DFT (r2SCAN) gives Ti2Rh3Ir3 in No. 6 a bulk resistivity times mean free path along the axis where the product is largest of 10.8 ×10⁻¹⁶ Ω m².

DFT (r2SCAN) gives Hf6CN in No. 163 a bulk resistivity times mean free path along the axis where the product is largest of 24.1 ×10⁻¹⁶ Ω m².

DFT (r2SCAN) gives IrZn4Ga in C2/c a bulk resistivity times mean free path along the axis where the product is largest of 41.7 ×10⁻¹⁶ Ω m².

DFT (r2SCAN) predicts that Y2IrPtGa4 in Amm2 has a bulk resistivity times mean free path along the axis where the product is largest of 20.5 ×10⁻¹⁶ Ω m².

r²SCAN+rVV10 predicts that La6Sb3Se2S in No. 12 has a bulk resistivity times mean free path along the axis where the product is largest of 28.3 ×10⁻¹⁶ Ω m².

DFT (r2SCAN) predicts that BaAg2Zn3 in No. 12 has a bulk resistivity times mean free path along the axis where the product is largest of 51.7 ×10⁻¹⁶ Ω m².

DFT (r2SCAN) predicts that ScZr2Rh in No. 99 has a bulk resistivity times mean free path along the axis where the product is largest of 18.2 ×10⁻¹⁶ Ω m² and a spin polarization of the current of 11 %.

r²SCAN+rVV10 gives CaY3As4 in No. 13 a bulk resistivity times mean free path along the axis where the product is largest of 40.9 ×10⁻¹⁶ Ω m².

DFT (r2SCAN) predicts that RaOsO3 in No. 194 has a bulk resistivity times mean free path along the axis where the product is largest of 90.7 ×10⁻¹⁶ Ω m².

DFT (r2SCAN) predicts that CaPdZnAl in R3m has a bulk resistivity times mean free path along the axis where the product is largest of 27.0 ×10⁻¹⁶ Ω m².

DFT (r2SCAN) gives CrPd5Cu2 in No. 55 a bulk resistivity times mean free path along the axis where the product is largest of 17.4 ×10⁻¹⁶ Ω m² and a spin polarization of the current of 2 %.

DFT (r2SCAN) gives Ti5CN4 in No. 71 a bulk resistivity times mean free path along the axis where the product is largest of 8.13 ×10⁻¹⁶ Ω m².